Calculated properties

formula; symmetry; case; functional; remark; static εr
Au2WS4; P-42m; uniaxial strain ∥ [110]: +1.5%; PBE+D3(BJ); doubtful; 7.7
antifluorite dirubidium selenide; Fm-3m; -; PBEsol; -; 6.2